Simulation summary

Formula  Space group  Case  Method  Remark  Result
Co interstitial in a-GeSe  -  in the 0 charge state, mean over the most stable site of each cell  r2SCAN  not checked against measurements; a learned potential made the glass; an electronic state is unsure  solution energy relative to bulk Co -0.18 eV; E_sol (ref. free Co atom) -4.80 eV
cubic RuTi  #221  Zr-for-Ru substitution (ZrRu), Δμ_i ≤ 0 and vacancy E_f ≥ 0 as the only bounds on the rich limits, no limits from other compounds  r2SCAN  not checked against measurements; may not be converged with the cell's size  heat of solution of bulk zirconium at the Ru-rich limit 3.14 eV; heat of solution of bulk zirconium at the Ti-rich limit 1.45 eV
Y interstitial in a-Si2N2O  -  defect charge +3, E_F at mid-gap, mean over cells (lowest-energy site in each)  r²SCAN+rVV10 on r²SCAN geometries  not checked against measurements; a learned potential made the glass; the guest binds to a flaw of the glass in some cells  solution energy relative to bulk Y -0.19 eV; E_sol (ref. free Y atom) -4.52 eV
a-GeS2  -  one CO molecule, lowest-energy solute site in one amorphous cell, centred 3.73 Å from the nearest atom of the solute-free host, minimum solute–host separation r(O–S) = 3.42 Å  r²SCAN on r²SCAN+rVV10 geometries  not checked against measurements; a learned potential made the glass  incorporation energy relative to the isolated gas species (negative if bound) -0.10 eV
an extra Rh atom in amorphous GeO2  -  charge +3, Fermi level at mid-gap, mean over cells' lowest sites  HSE06 on r²SCAN geometries  not checked against measurements; a learned potential made the glass  E_sol (ref. free Rh atom) -1.26 eV
trigonal Ta2C  #164  oxygen trapped by the carbon vacancy, O coordinated by 6 Ta, vacancy formation energy included, O from H2O releasing H2, removed C referenced to elemental C  r2SCAN  not checked against measurements  dissolution energy neglecting zero-point vibrations 1.35 eV; dissolution energy including zero-point vibrational energy 1.12 eV
cubic RuAl  #221  Br in an interstitial position (Br_i), lowest-energy site, Br coordinated by 2 Al and 4 Ru, host Al pushed off lattice sites, Br from HBr with H2 released  r²SCAN+rVV10 on rescaled r²SCAN geometries  not checked against measurements; the small cell strains the interstitial, raising its energy  dissolution energy neglecting zero-point vibrations 7.37 eV; solution energy including r2SCAN zero-point energy 7.39 eV
trigonal Ta2N  #162  Na-for-Ta substitution (NaTa), Δμ_i ≤ 0 and vacancy E_f ≥ 0 as the only bounds on the rich limits, no limits from other compounds  optB86b-vdW on r²SCAN geometries  not checked against measurements  heat of solution of bulk sodium at the Ta-rich limit 2.41 eV; heat of solution of bulk sodium at the N-rich limit 0.86 eV
an extra K atom in amorphous Ir45Ta55  -  relaxed from the largest voids, mean over sites  PBEsol on r²SCAN geometries  not checked against measurements; a learned potential made the glass  solution energy relative to bulk K 4.79 eV; transition-state solution energy for the easiest hop, relative to bulk potassium 7.03 eV
Ca interstitial in a-Si2N2O  -  defect charge +2, E_F at mid-gap, mean over cells (lowest-energy site in each)  r²SCAN+rVV10 on r²SCAN geometries  not checked against measurements; a learned potential made the glass; the guest binds to a flaw of the glass in some cells  solution energy relative to bulk Ca -1.84 eV; E_sol (ref. free Ca atom) -4.08 eV
orthorhombic TiSi  #62  Ir-for-Ti substitution (IrTi), Δμ_i ≤ 0 and vacancy E_f ≥ 0 as the only bounds on the rich limits, no limits from other compounds  r2SCAN  not checked against measurements  heat of solution of bulk iridium at the Ti-rich limit 1.82 eV; heat of solution of bulk iridium at the Si-rich limit 0.21 eV
a-TiSi2O6  -  one Kr atom, lowest-energy solute site in one amorphous cell, centred 3.05 Å from the nearest atom of the solute-free host, minimum solute–host separation r(Kr–O) = 3.16 Å  r²SCAN on r²SCAN+rVV10 geometries  not checked against measurements; a learned potential made the glass  incorporation energy relative to the isolated gas species (negative if bound) 0.00 eV
hexagonal Ta2AlC  #194  Ir-for-Ta substitution (IrTa)  optB86b-vdW on r²SCAN geometries  not checked against measurements  solution energy of Ir relative to bulk Ir and bulk Ta 1.95 eV
cubic HfC  #225  Ru-for-Hf substitution (RuHf)  PBEsol on r²SCAN geometries  not checked against measurements  solution energy of Ru relative to bulk Ru and bulk Hf 4.17 eV
HfB2  P6/mmm  Zn on Hf's site  optB86b-vdW on r²SCAN geometries  not checked against measurements; may not be converged with the cell's size  solution energy of Zn relative to bulk Zn and bulk Hf 4.59 eV
trigonal V2N  #162  Ta-for-vanadium substitution (Ta_V), Δμ_i ≤ 0 and vacancy E_f ≥ 0 as the only bounds on the rich limits, no limits from other compounds  optB86b-vdW on r²SCAN geometries  not checked against measurements  heat of solution of bulk tantalum at the V-rich limit 0.46 eV; heat of solution of bulk tantalum at the N-rich limit -1.19 eV
hexagonal Ti3SiC2  #194  oxygen trapped by the carbon vacancy, O coordinated by 6 Ti, vacancy formation energy included, O from H2O releasing H2, removed C referenced to elemental C  r2SCAN  not checked against measurements  dissolution energy neglecting zero-point vibrations -0.99 eV; dissolution energy including zero-point vibrational energy -1.21 eV
Ru2Al3  I4/mmm  Ag on Al's site, the lowest of the inequivalent sites  RPBE on r²SCAN geometries  not checked against measurements  solution energy of Ag relative to bulk Ag and bulk Al 2.54 eV
an extra In atom in amorphous Ti38B25N37  -  relaxed from the largest voids, mean over sites  r2SCAN  not checked against measurements; a learned potential made the glass  solution energy relative to bulk In 2.07 eV
tetragonal WSi2  #139  Bi-for-W substitution (BiW), Δμ_i ≤ 0 and vacancy E_f ≥ 0 as the only bounds on the rich limits, no limits from other compounds  r2SCAN  not checked against measurements; may not be converged with the cell's size  heat of solution of bulk bismuth at the W-rich limit 8.49 eV; heat of solution of bulk bismuth at the Si-rich limit 7.56 eV
trigonal Ni2Al3  #164  iodine trapped by the nickel vacancy, I with 4 Ni and 5 Al neighbors, one Al leaving its site to form the antisite Al_Ni, incl. vacancy formation, μ_I from HI consumed and H2 released, μ_Ni from pure Ni  r²SCAN+rVV10 on rescaled r²SCAN geometries  not checked against measurements  dissolution energy neglecting zero-point vibrations 5.05 eV; solution energy including r2SCAN zero-point energy 5.07 eV
Ta4N5  I4/m  La on Ta's site  r2SCAN  not checked against measurements  solution energy of La relative to bulk La and bulk Ta 2.47 eV
Li interstitial in a-Cu50Ta50  -  largest interstitial voids as initial sites, relaxed, arithmetic mean over sites  RPBE on r²SCAN geometries  not checked against measurements; a learned potential made the glass  solution energy relative to bulk Li 0.56 eV; transition-state solution energy for the easiest hop, relative to bulk lithium 1.39 eV
Zn interstitial in a-SrTiO3  -  in the 0 charge state, mean over the most stable site of each cell  DD-PBE0 on r²SCAN geometries  not checked against measurements; a learned potential made the glass  E_sol (ref. free Zn atom) 0.64 eV